First-principles data

* EuTe [F-43m]: PBEsol energy to promote an f electron to empty band states (Hubbard-I limit) 2.2 eV
* EuSb2O4Br [P4/mmm]: PBEsol energy to promote an f electron to empty band states (Hubbard-I limit) 7.7 eV
* Cs2EuAlO4 [I-4]: PBEsol energy to promote an f electron to empty band states (Hubbard-I limit) 8.1 eV
* EuBiGeO6 [P312]: PBEsol energy to promote an f electron to empty band states (Hubbard-I limit) 7.3 eV